We ran r²SCAN with spin–orbit coupling on CuGa2AsSe2 (No. 119) and found that its r2SCAN gap with SOC is 0.15 eV.

We ran r²SCAN with spin–orbit coupling on Tl4BiF7 (No. 12) and found that its r2SCAN gap with SOC is 3.05 eV.

We ran r²SCAN with spin–orbit coupling on Rb3CaMg2Br9 (No. 164) and found that its r2SCAN gap with SOC is 4.35 eV.

We ran r²SCAN with spin–orbit coupling on Tl2BaBe2F8 (No. 166) and found that its r2SCAN gap with SOC is 5.15 eV.

We ran r²SCAN with spin–orbit coupling on Rb2PbThSe4 (No. 10) and found that its r2SCAN gap with SOC is 1.93 eV.

We ran r²SCAN with spin–orbit coupling on LiTl(IO3)4 (P-1) and found that its r2SCAN gap with SOC is 2.81 eV.

When Sn4OS3 (No. 31) is calculated with r²SCAN with spin–orbit coupling, the r2SCAN gap with SOC is 0.77 eV.

When K6MoP4 (No. 186) is calculated with r²SCAN with spin–orbit coupling, the r2SCAN gap with SOC is 1.13 eV.

When C6H12O14P2Zn (No. 2) is calculated with r²SCAN with spin–orbit coupling, the r2SCAN gap with SOC is 3.74 eV.

We ran r²SCAN with spin–orbit coupling on Ca4Ti3O10 (No. 139) and found that its r2SCAN gap with SOC is 2.29 eV.

We ran r²SCAN with spin–orbit coupling on BaMg(SO4)2 (No. 148) and found that its r2SCAN gap with SOC is 7.00 eV.

When Li3TlZn4F12 (No. 204) is calculated with r²SCAN with spin–orbit coupling, the r2SCAN gap with SOC is 4.77 eV.

When Ba2ZnCl6 (No. 14) is calculated with r²SCAN with spin–orbit coupling, the r2SCAN gap with SOC is 5.20 eV.

When RbLaTe2O8 (No. 15) is calculated with r²SCAN with spin–orbit coupling, the r2SCAN gap with SOC is 2.91 eV.

When Ca4MgSi2N6 (No. 70) is calculated with r²SCAN with spin–orbit coupling, the r2SCAN gap with SOC is 3.05 eV.

We ran r²SCAN with spin–orbit coupling on CsPOS2 (No. 71) and found that its r2SCAN gap with SOC is 3.42 eV.